First-principles data

We ran r2SCAN meta-GGA on AsGa₃P₂ (space group C222) (remark: without LO-TO splitting) and found that its highest Γ-point phonon frequency is 372 cm^-1.
We ran WC on YZrBi (space group I4/mmm) (on the lattice of ScZrBi) and found that its DOS within ~0.2 eV of EF is 0.813 states/eV per atom.
We ran TPSS on ordered Cs₀.₅Rb₀.₅CaBi (space group P4mm) and found that its electron effective mass m* is 0.17 m_e.
We ran r2SCAN meta-GGA on Mg₂O₆SnTi (space group R3) and found that its density ρ is 4.799 g/cm3, its avg. NN distance rNN is 1.971 Å, its lattice constant a is 5.165 Å, its c-axis length is 13.98 Å and its average distance between Mg and its 3 nearest neighbours is 2.058 Å.